Computed values

According to r2SCAN, an In atom (bonded to 5 O; 3.94 Å from the defect) at an O vacancy holding one H (charge +1; as H on metal; the missing O was bonded to 2 In, 1 Ga and 1 Zn; nearest metals Ga at 2.0 Å, In at 2.3 Å, Zn at 2.3 Å, In at 2.4 Å and Zn at 3.3 Å) in amorphous-phase InGaZnO4 (remark: such values missed their lab check, which had only other elements; a learned potential made the glass) has a quadrupole coupling constant C_Q of ¹¹⁵In of -220 MHz and a η_Q of 0.86. According to HSE06, interstitial Pd in B-tantalum pentoxide (chemical potentials referenced to the elemental phases) (remark: a lower state may be missing; a hybrid suits this metal reservoir poorly; not checked against measurements) has a defect formation enthalpy with the Fermi energy at midgap of 1.73 eV, a preferred defect charge q with the electron chemical potential at mid-gap of 2 e, a formation energy E_f of the defect with charge +4 for a Fermi level at the top of the valence band of -6.90 eV, a formation energy E_f of the defect with charge +3 for a Fermi level at the top of the valence band of -5.09 eV, a formation energy E_f of the defect with charge +2 for a Fermi level at the top of the valence band of -3.03 eV and a formation energy E_f of the defect with charge +1 for a Fermi level at the top of the valence band of -0.38 eV. At the ωB97M-V/SMD//B3LYP-D4 with 12 explicit outer waters level, aqueous [Cu(CN)3]²⁻ (trigonal planar, singlet, ligand bound by 3 C; ligand, in any protonation state: cyanide) shows a total IAO charge on the outer water molecules of -0.38 e. At the HSE06 (relaxed in HSE06) level, substitutional N on the O site in amorphous In-Zn-O (In:Zn = 1:1) (first shell of the O site before the defect is introduced: Zn at 1.95 Å, In at 2.05 and 2.11 Å) (remark: a learned potential made the glass; not checked against measurements, and a related check on crystals missed; one site in one model) shows a charge-state transition level (1+/0) under the CBM of 0.07 eV, a charge-state transition level (0/1−) under the CBM of 0.50 eV, a charge-state transition level (1+/1−) referenced to the VBM of 1.89 eV, a charge-state transition level (1+/0) referenced to the VBM of 2.10 eV and a charge-state transition level (0/1−) referenced to the VBM of 1.67 eV. At the r²SCAN+rVV10//rev-vdW-DF2 level, MoO2Br* → MoO2* + Br* on Mo(321) (remark: this method puts whole depositions too far uphill) shows a surface reaction energy ΔE, each adsorbate in its own cell of -0.95 eV. At the PBE0-D3(BJ) level, the gas-phase reaction PtMe2(PMe3)2 → PtMe(PMe3)2 + Me shows an initial-state Pt-C bond length for the ligand that is lost of 2.095 Å, an overall Wiberg-Mayer bond order between the leaving ligand and the rest of the complex of 0.57, a relaxed force constant of the bond that breaks of 215 N/m, a q_Bader(leaving ligand) in the reactant of -0.30 e and a bond snapping energy (electronic, unrelaxed fragments) of 341 kJ/mol. According to ωB97M-V//ωB97X-D3(BJ), gaseous Sr(OH)2 (name: dihydroxostrontium) has an O 2p contribution to the orbital from which the electron is removed in vertical ionisation of 98 % and a r_rms of the orbital vacated on vertical ionisation of 2.3 Å. At the r²SCAN+rVV10 level, SiMe4 adsorbed on β-Si3N4(0001) with 6.0 NH2 and 6.0 NH per nm² (adsorbed without dissociation, 0.67/nm²) (remark: not checked against measurements) shows an E_ad (negative values indicate attraction to the surface) of -0.42 eV. At the r2SCAN level, a Ga atom (bonded to 4 O; 3.24 Å from the defect) at an O vacancy holding one H (charge +1; as H on metal; the missing O was bonded to 1 Ga and 3 Zn; nearest metals Zn at 1.7 Å, Zn at 1.8 Å, Zn at 2.6 Å, Ga at 3.2 Å and Ga at 3.2 Å) in amorphous Ga-Zn-O with Ga:Zn = 1:1 (remark: such values missed their lab check; a learned potential made the glass; includes a lasting rearrangement of the glass) shows a C_Q(⁷¹Ga) of 18.9 MHz and a η_Q of 0.88. At the RPBE//rev-vdW-DF2 level, TiNBr* dissociation to TiN* + Br* on TiN(100) (N/Ti termination) shows an activation barrier relative to the adsorbed reactant of 1.11 eV. At the PBEsol on rescaled r²SCAN geometries (VASP) level, Sn on As's site at the extrinsic stacking fault on (111) in GaAs in F-43m (charge -1) (remark: not checked against measurements; uncertain by about 0.005 eV from the potential step across the fault) shows a dopant segregation energy at the site closest to the fault plane, taken from the side of the polar fault with the lower dopant energy, negative values meaning segregation is favored of 0.006 eV and a dopant segregation energy at the most favorable site near the fault, taken from the side of the polar fault with the lower dopant energy, negative values meaning segregation is favored of -0.005 eV. At the r²SCAN+rVV10 level, the reaction Si-O + NH3 → Si-NH2 + H-O of one molecule with one Si-O bond in amorphous Si4O5N2 (at one 1.67 Å bond picked for a low transition state and for a low product, with the attacked Si bonded to 3 O and 1 N, and the leaving O to 2 Si at an angle of 91° to the bond, at the transition state) (remark: a learned potential made the glass; the highest of 2 saddles) shows a Bader charge on the attacked Si atom of 3.20 e, a net Bader charge on the departing O of -1.49 e, a net Bader charge on the reacting molecule's N of -1.57 e and a q_Bader(transferred H) of 0.55 e. At the RPBE + Boltzmann transport level, CuAuSn in No. 139 (remark: the same calculation in r2SCAN missed its lab check) shows an electrical resistivity due to phonon scattering at 295 K, current along a of 12.2 uOhm cm, a phonon-limited electrical resistivity along c at 295 K of 17.2 uOhm cm and a ρ_ph,avg at 295 K (average over directions) of 13.5 uOhm cm. At the r2SCAN level, Chevrel-phase YMo6S8 (r2SCAN-relaxed structure) shows a resistivity–mean free path product for transport along a, constant-λ approximation of 103 ×10⁻¹⁶ Ω m², a ρλ along the c axis at constant λ of 23.0 ×10⁻¹⁶ Ω m² and a ρλ product (constant mean free path, from the direction-averaged conductivity) of 47.6 ×10⁻¹⁶ Ω m². According to r2SCAN, the Ga2Se3 analogue of monolayer α-In2Se3 (coherent single-domain switching under +4% biaxial strain, lattice vectors fixed) (remark: not checked against measurements; rough) has a barrier out of a deeper well on the path of 77 meV per 5-atom cell. At the optB88-vdW//rev-vdW-DF2 level, the reaction (Cp)* → cyclo[CCHCHCHCH]* + H* on Ni/Si-terminated NiSi(111) precovered with 13.0 Si per nm² (A = 1.16 nm²) (remark: not checked against measurements) shows a surface reaction energy ΔE, each adsorbate in its own cell of -0.22 eV. According to r2SCAN, slip by 1/3[1-100] on (0001) in AlN in P63mc (in the glide set, with 10×10²⁰ free electrons per cm³) (remark: not checked against measurements) has a γ_us (normal relaxation only) of 2272 mJ/m², a position of the unstable stacking fault as a fraction of the slip vector (normal relaxation only) of 0.5, a maximum restoring stress, relaxation along the plane normal only of 40.67 GPa and a generalised stacking fault energy at complete slip, with relaxation restricted to the normal direction of -19.6 mJ/m². According to r²SCAN ΔSCF on r²SCAN+rVV10 geometries, a C atom (in C5H9N2, which has no bond to the surface; bonded to H and 2 N) of reacted 1,3-dimethylimidazol-2-ylidene (turned into C5H9N2 (with H from the slab, with no bond to the surface)) on Si0.5Ge0.5(100)(2×1) surface with one hydrogen atom bonded to each end of every dimer (surface concentration Γ = 0.82 nm⁻²) (remark: one random arrangement of the alloy; other products may be lower; a charge-transfer final state, so the main line may lie higher) has a binding energy E_b of the carbon 1s level with respect to the vacuum level of the surface without adsorbates (calibrated to one measured line) of 291.17 eV. At the r2SCAN level, YAl2Ge2 in P-3m1 (r2SCAN structure) shows a resistivity–mean free path product for transport along a, constant-λ approximation of 12.9 ×10⁻¹⁶ Ω m², a ρλ along the c axis at constant λ of 91.0 ×10⁻¹⁶ Ω m² and a ρλ product (constant mean free path, from the direction-averaged conductivity) of 18.0 ×10⁻¹⁶ Ω m². According to ωB97M-V/C-PCM//B3LYP-D4 with no outer waters and a literature proton hydration energy, [Au(H2O)2]⁺(aq) = [Au(OH)(H2O)](aq) + H⁺(aq) (remark: the same calculation in ωB97M-V/SMD missed its lab check) has a negative base-10 logarithm of the acid dissociation constant at 25 °C of -0.6. According to HSE06 (partly with r²SCAN force constants) + T-matrix and Boltzmann transport, Zr-site In in monoclinic zirconia (q = -1, defect density 1×10²⁰ cm⁻³, without phonon-carrier scattering, orientational average) (remark: the same calculation in r2SCAN missed its lab check on dopants that give free carriers; the defect's scattering is probably a little low; the host's anharmonic force constants fit less well than usual) has a lattice thermal conductivity κ_L at 300 K including only the force-constant perturbation of the defect of 10.6 W/mK. At the HSE06 level, monoclinic Hf0.5Zr0.5O2 (P21/c) with uncompensated O vacancies on 1.56% of O sites (fully relaxed, single Hf16Zr16O63 SQS) (remark: not checked against measurements) shows a theoretical electronic band gap (counting any defect levels) of 2.40 eV. According to PBEsol + a Boltzmann size-effect model, ScCu2 in No. 139 (single-crystalline, specularity parameter p = 0, average over crystal orientations) (remark: not checked against measurements; its bulk resistivity comes from a calculation that missed its lab check) has an electrical resistivity at T = 295 K for a square cross-section interconnect line with 5 nm width of 39.5 uOhm cm, an electrical resistivity at T = 295 K for a square cross-section interconnect line with 10 nm width of 25.6 uOhm cm, an electrical resistivity at T = 295 K for a square cross-section interconnect line with 20 nm width of 18.6 uOhm cm and an electrical resistivity at T = 295 K for a square cross-section interconnect line with 50 nm width of 14.4 uOhm cm. According to HSE06 on r²SCAN+rVV10 geometries, Sc-doped layered hexagonal GaN (41.7% of cation sites, layers held flat) (epitaxially strained to the (0001) plane of the wurtzite phase at 0% biaxial strain, single Ga28Sc20N48 SQS) (remark: not checked against measurements) has a top of the valence band relative to that in the wurtzite film after aligning at the anion sites of 0.92 eV and a lowest unoccupied eigenvalue with the wurtzite film's set to zero (anion alignment) of 0.11 eV.